DFT results

[MACE-MPA-0 (machine-learned potential)] Sr3Ga3Ge2SbO14 (P321, No. 150): formation energy per atom = -2.33 eV atom⁻¹
[PBEsol] Ge2N2O (Cmc21): formation energy per atom = -0.65 eV atom⁻¹
[PBEsol] Pb3SiGe4 (Amm2, No. 38): formation energy per atom = 0.29 eV atom⁻¹
[HSE06] Mg4IrCu3 (P4/mmm, No. 123) (remark: doubtful: it includes the strain energy of another functional's geometry): formation energy per atom = -0.19 eV atom⁻¹